Compound, Space group, System, Theory, Remark, Surface energy per unit area [J m-2], experiment
orthorhombic HfO2, No. 29, "(100) surface plane, 7.8 Å film", MACE-MPA-0+D3(BJ) (machine-learned potential), -, 1.46, -
GaAlNP, P3m1, "(11-20) surface, 7.0 Å film", PBEsol+D3, doubtful: it includes the strain energy of another functional's geometry, 0.74, -
monoclinic YNbO4, No. 13, "(010) surface plane, 10.8 Å film", GGA-PBEsol, -, 1.44, -
orthorhombic CoNiRu, No. 44, "(010) surface plane, 8.8 Å film", GGA-PBEsol, -, 3.22, -
tetragonal FeRu, No. 123, "(110) surface plane, 9.1 Å film", GGA-PBEsol, doubtful, 3.45, -
Ag3In, P-3m1, "(10-10) surface, 10.4 Å film", r2SCAN meta-GGA, -, 0.51, -
Ta, Im-3m, "(111) surface, 7.6 Å film", DFT-LDA, doubtful: it includes the strain energy of another functional's geometry, 3.07, "Ta (Im-3m): mean surface energy = 2.5 J/m² (solid-vapor, at the melting point)"
chalcopyrite-type ZnSnSb2, -, "(110) surface plane, 6.7 Å film", PBE+D3, doubtful: it includes the strain energy of another functional's geometry, 0.63, -